According to PBE0-D3(BJ)/SMD//B3LYP-D4 with no outer waters and a literature proton hydration energy, H⁺ release from C₄H₇NO₄ forming C₄H₆NO₄⁻ in aqueous medium (ligand, in any protonation state: L-aspartate) (remark: the same calculation in ωB97M-V/SMD missed its lab check; the method's mean absolute error on like measurements is 3.8 log units) has a pK_a at 25 °C of 7.9. At the LAK on r2SCAN geometries level, an O atom (bonded to 2 In and 2 Zn; 3.42 Å from the defect) at interstitial H (charge -1; as a hydroxyl; nearest metals Zn at 2.6 Å, In at 2.7 Å, In at 2.7 Å, Zn at 2.9 Å and In at 2.9 Å) in amorphous In-Ga-Zn oxide (In:Ga:Zn = 2:1:2) (remark: such values missed their lab check; a learned potential made the glass; it may ionize in a larger cell; metals trap two of the electrons, and in HSE06 such forms are almost never as stable as charge +1) shows a ¹⁷O quadrupolar coupling constant C_Q of 1.18 MHz. According to ωB97M-V//ωB97X-D3(BJ), the electron-induced ion-pair dissociation of gaseous FeF₂(CO)₂ into CO⁺ and FeF₂(CO)⁻ (remark: not checked against measurements; spin-contaminated) has a reaction threshold energy from thermochemistry at 0 K of 13.16 eV. At the HSE06 (partly with r2SCAN force constants) + T-matrix and Boltzmann transport level, the point defect Au_C in 4H-silicon carbide [P6₃mc, no. 186] (4H phase, defect on the C h site, charge state +3, without free-carrier scattering, orientationally averaged) (remark: the same calculation in r2SCAN missed its lab check on dopants that give free carriers; the defect's scattering is probably a little low; rough, as it's largely extrapolated to long waves; from a small supercell, whose images affect the defect strongly) shows a lattice thermal conductivity at 300 K for a defect concentration of 1 × 10²¹ cm⁻³ of 29.5 W/(m·K). According to HSE06 on r2SCAN geometries, an In atom (neighbours O at 2.10, 2.21, 2.28, 2.37 and 2.45 Å; H at 1.84 Å; nearest metal In at 3.12 Å; 1.84 Å from the defect) at interstitial H (charge -1; as H on metal; nearest metals In at 1.8 Å, Zn at 1.9 Å, In at 2.5 Å, In at 2.8 Å and Zn at 2.8 Å) in amorphous In-Zn oxide (In:Zn = 1:1) (remark: such values missed their lab check, which had only other elements; a learned potential made the glass; usually not the lowest form at this charge; the sign means little, as η is near 1) has a nuclear quadrupole interaction constant C_Q(¹¹⁵In) of -342 MHz and a quadrupole asymmetry parameter η of 0.97. At the CCSD(T)-corrected RPA+rSE//r2SCAN+rVV10 level, SiCl₄/Si(100)-(2×1)-H (one H bonded to each dimer atom) (molecular adsorption, coverage 0.85 nm⁻²) (remark: not checked against measurements) shows an energy of adsorption, negative when adsorption is favorable of -0.32 eV. At the rev-vdW-DF2 on r2SCAN+rVV10 geometries level, one triplet O2 molecule in fluorine-doped silicate glass (SiOF) with 7 at% F (Si₃₆F₈O₆₈ supercell) (at the critical doorway of a single cell, a ring made of 8 Si and 8 O, centred 2.46 Å from the nearest atom in the unperturbed glass structure, O–O closest approach of 2.63 Å) (remark: not checked against measurements; the glass is a bond-switching model; the search can miss sites where the gas takes an electron or reacts; the top is approximate, as no saddle converged) shows an activation energy for permeation, from the gas phase to the top of the easiest path through the glass of 0.25 eV and an activation energy for diffusion, from the most stable site to the top of the easiest path through the glass of 0.49 eV. At the PBE0-D3(BJ)//ωB97X-D3(BJ) level, gaseous AsMe2(SMe) (name: (methanethiolato)dimethylarsine) (remark: not checked against measurements; the ion is at best metastable) shows an adiabatic electron affinity (AEA) of -0.19 eV and a first VDE of the corresponding monoanion of 1.01 eV.